[optB88-vdW//rev-vdW-DF2] breakup of surface-bound CCHC into adsorbed CHC and a C adatom on the (111) face of rhodium already carrying 13.9 oxygen atoms per square nanometer, 1.01 nm² surface supercell (remark: not checked against measurements; the surface itself rearranges; the layer rearranges into a higher form than its reference, and a lower one may exist; an adsorbed state may be short-lived; an adsorbed atom has sunk below the surface): reaction energy with each species adsorbed separately = 0.13 eV
[rev-vdW-DF2//r2SCAN+rVV10] OH-terminated amorphous HfO₂ (6.7 OH nm⁻²), reaction O-H* + Hf(MeCp)2Me(OMe) → O-Hf(MeCp)2Me* + MeOH (Hf(MeCp)2Me(OMe) = methoxo(methyl)bis(methylcyclopentadienyl)hafnium) at a full inhibitor layer of acetic acid (bound by AcOH + OH* → C2H3O2* + H2O; 6.7 per nm²), less one molecule per cell,, 1.19 nm² surface unit cell (remark: not checked against measurements; a surface atom is drawn up, over an unknown barrier; one patch of a glass that a learned potential made): adsorbed-product state energy with respect to the isolated reactants = 0.45 eV
[optB88-vdW//rev-vdW-DF2] dissociation step *CCHCHC(C)C → *CCHCHCC + *C on the (0001) facet of Ru (remark: not checked against measurements): reaction energy with each species adsorbed separately = -0.24 eV
[r2SCAN+rVV10//rev-vdW-DF2] elementary step *HI → *H + *I on the Al/Ni-terminated (110) surface of NiAl (remark: not checked against measurements): reaction energy with each species adsorbed separately = -1.88 eV
[RPBE//rev-vdW-DF2] SiHOC(CF₃)(CHC(CF₃)(O))* → SiOC(CF₃)(CHC(CF₃)(O))* + H* on Ir(211) (remark: not checked against measurements): reaction energy with each species adsorbed separately = -1.21 eV
[RPBE//rev-vdW-DF2] surface reaction TiCl₂_ads → TiCl_ads + Cl_ads on C54-type TiSi₂(131) terminated by both Si and Ti atoms (axis convention a < b < c) (remark: this method puts whole depositions too far uphill): reaction energy with each species adsorbed separately = 0.79 eV
[optB88-vdW//r2SCAN+rVV10] OH-terminated amorphous Ta₂O₅ (4.7 OH nm⁻²), reaction C5H13O3Si* + H* → C5H14O3Si at a full inhibitor layer of trimethoxy(propyl)silane (bound by Si(nPr)(OMe)3 + H* → SiC5H13O2* + CH4O; 1.6 per nm²), 1.27 nm² surface unit cell (remark: r2SCAN+rVV10 missed its lab check on layers' densities and losses; one patch of a glass that a learned potential made; other bonds change too; the slab has a lower form): reaction energy to the adsorbed products = 0.55 eV, ΔEr (gaseous product desorbed) = 2.57 eV, byproduct desorption energy, E_des = 2.02 eV
[r2SCAN+rVV10] stepped Si(001)-(2×1) with nonrebonded SB steps, H-terminated except at the reaction site, reaction SiH2Cl* + H* → SiH2* + HCl(g) (elimination from an adsorbed fragment; the group's Cl leaves with the other site's H) at two neighbouring atoms of a step's edge (Si-SiH2Cl and Si-H), surface cell area 4.73 nm² (remark: not checked against measurements; the path's product lies well above the lowest): net reaction energy to the desorbed, separated products = 3.33 eV, reaction energy ΔE before by-product desorption, products adsorbed = 2.90 eV, E_des (product) = 0.43 eV
[ωB97M-V//r2SCAN+rVV10] dried amorphous SiO2, with strained, exposed Si and 1.4 free OH per nm², reaction GeCl4 → GeCl3* + Cl* (opening one of the surface's Si-O bonds), 1.45 nm² cell (remark: not checked against measurements; one patch of a glass that a learned potential made; the slab has a lower form): adsorbed-product state energy with respect to the isolated reactants = -1.06 eV
[rev-vdW-DF2] HCOOH* dissociation to CHOH* and O* on the PhEt-covered Mo(110) surface (1.7 PhEt/nm²), 1.75 nm² cell, PhEt: ethylbenzene (remark: not checked against measurements; the search may have missed a lower arrangement of the layer): reaction energy with each species adsorbed separately = -1.07 eV
[optB88-vdW//rev-vdW-DF2] reaction W(CH3C(CH2)(CH3)N)((CH3)3CN)(N(CH3)2)2* → W((CH3)3CN)(N(CH3)2)2* + CH3C(CH2)(CH3)N* on Si-terminated tetragonal WSi2(112) (remark: this method puts whole depositions too far uphill): reaction energy with each species adsorbed separately = -0.96 eV
[r2SCAN+rVV10] clean (110) surface of tungsten, reaction [C5H14NSi]* + AlCl3 → Cl* + [C5H14NSi]AlCl2* at a full inhibitor layer of (dimethylamino)trimethylsilane (bound by SiMe3(NMe2) → SiC5H14N* + ½ H2; 2.0 per nm²), 1.48 nm² surface unit cell (remark: not checked against measurements; other bonds change too): adsorbed-product state energy with respect to the isolated reactants = -2.24 eV
[rev-vdW-DF2//r2SCAN+rVV10] pristine TiN(100), reaction Mo(MeCp)(CO)2(NO) → Mo(MeCp)(CO)2* + NO* (Mo(MeCp)(CO)2(NO) = dicarbonyl(methylcyclopentadienyl)(nitrosyl)molybdenum), 1.16 nm² surface unit cell (remark: not checked against measurements): annealed-surface reaction energy, separated reactants to adsorbed products = -1.22 eV
[r2SCAN on r2SCAN+rVV10 geometries] hydrogenated amorphous silicon-carbon alloy (a-SiC:H) with 42 at.% H (model composition Si₄₀C₄₄H₆₀), reaction Si-H + HCl → Si-Cl + H2 of one molecule with one Si-H bond, one 1.48 Å bond sampled as typical, leaving H initially bonded to 1 Si, attacked Si lying 1.48 Å from its H neighbour and 1.92, 1.93 and 2.03 Å from its three C neighbours (remark: the same calculation in r2SCAN+rVV10 missed its lab check on reaction energies; the glass is a bond-switching model): ΔEr (free gas + empty glass → reacted glass + free gaseous byproduct, < 0 if favorable) = 0.07 eV
[r2SCAN+rVV10//rev-vdW-DF2] the reaction AlH3Cl* + CoCl* → AlH2Cl* + CoHCl* on Al/Co-terminated CoAl(110) (remark: this method puts whole depositions too far uphill; the energy of spin polarization is rev-vdW-DF2's; the program warned about an electronic state; the slab's lower magnetic state isn't used): reaction energy with each species adsorbed separately = -0.64 eV
[r2SCAN+rVV10] bare NiSi(010), in the setting Pnma, whose b is the shortest axis, reaction MoCl5 → MoCl4* + Cl* at a full inhibitor layer of (dimethylamino)trimethylsilane (bound by SiMe3(NMe2) → SiC5H14N* + ½ H2; 0.9 per nm²), 1.13 nm² cell (remark: not checked against measurements; other bonds change too; the slab has a lower form): adsorbed-product state energy with respect to the isolated reactants = -3.98 eV